1. wurtzite-type AlN with scandium substituted on 8.33% of the cation sites, (0001) film at +3% biaxial strain, one quasi-random Al44Sc4N48 cell, uniform polarization reversal through the layered hexagonal structure: PBEsol (remark: the same calculation in r2SCAN+rVV10 missed its lab check; real films switch at far lower fields) intrinsic switching field from the maximum slope of the energy path, forward 16.9 MV/cm, intrinsic coercive field from max. dE/dP along the path, backward switching 16.9 MV/cm
2. TaF₅ + SiH₂Cl₂ → TaClF₄ + SiH₂ClF (gas-phase ligand exchange): PW6B95-D3(BJ)//ωB97X-D3(BJ) (remark: not checked against measurements) enthalpy of the singlet transition state relative to the separated reactants at 298 K 28.3 kJ mol⁻¹
3. a-SiO₂ (4.1 OH/nm²), reaction O-H* + Ru(cymene)(chd) → O-Ru(cymene)(chd·H)* (Ru(cymene)(chd) = (1,3-cyclohexadiene)(p-cymene)ruthenium) at a full inhibitor layer of bis(dimethylamino)dimethylsilane (bound by SiMe2(NMe2)2 + H* → SiC4H12N* + C2H7N; 2.1 per nm²), 1.45 nm² cell: rev-vdW-DF2//r2SCAN+rVV10 (remark: not checked against measurements; one patch of a glass that a learned potential made; the slab has a lower form) energy of the adsorbed products relative to the separated reactants 0.95 eV
4. amorphous oxide of In and Zn in the atomic ratio 1:5, O atom (bonded to 2 In and 2 Zn; 2.97 Å from the defect) at an O vacancy (charge 0; the missing O was bonded to 1 In and 3 Zn; nearest metals Zn at 1.7 Å, Zn at 1.8 Å, Zn at 2.1 Å, In at 2.2 Å and Zn at 2.9 Å): LAK on r2SCAN geometries (remark: such values missed their lab check; a learned potential made the glass; it may ionize in a larger cell) ¹⁷O C_Q 2.20 MHz
5. the transition state for diffusion of O into the Pd(100) surface, 1.6 O atoms/nm², between its most stable site up to 2.15 Å deep and that 2.15 to 4.3 Å deep: rev-vdW-DF2 maximum host-atom displacement 0.57 angstrom, elastic energy of the host crystal 1.36 eV
6. the reaction WBr5* + H* → WBr4* + HBr* on Si-terminated tetragonal WSi2(112): rev-vdW-DF2 breaking W-Br bond distance at the TS 4.39 angstrom, d_TS(Br-H), forming bond 1.65 angstrom, absolute value of the transition-state imaginary frequency, frozen slab 424 cm⁻¹, net atomic Bader charges summed over the adsorbate in the transition state -1.08 e, zero-point vibrational energy correction to the forward reaction barrier -0.12 eV
7. neutral Nb atom interacting with a neutral W atom in vacuum, lowest electronic state found, spin-unrestricted: scalar-relativistic r2SCAN net number of unpaired spins at a separation of 0.8 Å 1, net number of unpaired spins at a separation of 0.9 Å 1, net number of unpaired spins at a separation of 1 Å 1, net number of unpaired spins at a separation of 1.1 Å 1, net number of unpaired spins at a separation of 1.2 Å 1, net number of unpaired spins at a separation of 1.3 Å 1
8. the reaction Ti(N(CH3)2)2(Cp)* → Ti(N(CH3)2)2* + (Cp)* on Al-terminated γ-TiAl(110): harmonic transition-state theory on optB88-vdW//rev-vdW-DF2 (remark: the same calculation in rev-vdW-DF2 missed its lab check on barriers; the saddle has no imaginary mode on a rigid slab; DFT didn't follow the whole path) 200 °C forward rate constant, log10(k/s⁻¹) 0.4, 300 °C forward rate constant, log10(k/s⁻¹) 2.9, 400 °C forward rate constant, log10(k/s⁻¹) 4.7, log10 of the reverse rate coefficient in s⁻¹ per surface site at 300 °C, for unit coverages of the reacting species 5.3
9. gaseous GeHI3: PBE0-D3(BJ) electric dipole moment 0.72 D, highest occupied molecular orbital eigenvalue, ε_HOMO -7.70 eV, computed HOMO/LUMO gap, ΔE_H-L 4.87 eV, zero-point energy (ZPE) 26.6 kJ mol⁻¹, standard entropy S° at 298 K 382 J/(mol K), harmonic frequency of the mode with the highest IR intensity 660 cm⁻¹
10. bare Ru(0001) versus methylated amorphous SiO2 (a model of SiOCH), with 2.8 Si-CH3 and 1.4 OH per nm², initial uptake of (2,4-dimethylpentadienyl)(ethylcyclopentadienyl)ruthenium after the inhibitor acetic acid (100 Pa; a layer with a one-molecule gap in each cell wherever it stays, which leaves SiOCH with none), precursor at 10 Pa: transition-state theory on optB88-vdW//r2SCAN+rVV10 (no better than guessing on published processes) (remark: r2SCAN+rVV10 missed its lab check on sticking probabilities; first steps on ideal surfaces, not a film's selectivity; one patch of a glass that a learned potential made; the limits are for a further step that takes 1 s or no time; the slab may have a lower form; this approach missed its lab check on selectivity; uptake on Ru(0001) is rough; uptake on SiOCH may be too low) lower limit of log10 of the uptake-rate ratio Ru(0001)/SiOCH at 150 °C -9.0, upper limit of log10 of the uptake rate on Ru(0001) over that on SiOCH at 150 °C -7.5
11. dissociation of adsorbed CH₃C(C)O into adsorbed CH₃CC and adsorbed O on the Ru/Si-terminated (110) surface of CsCl-type RuSi: rev-vdW-DF2 (remark: not checked against measurements) ΔE_r (each adsorbed species calculated separately) 0.02 eV
12. cleavage of one H atom from adsorbed SiHCl to form SiCl* and H* on the Sc/Si termination of ScSi(010) (axes chosen so that c < a < b): rev-vdW-DF2 (remark: not checked against measurements; a bond is so stretched that an adsorbate may be little more than its pieces) ΔE_r (each adsorbed species calculated separately) -0.75 eV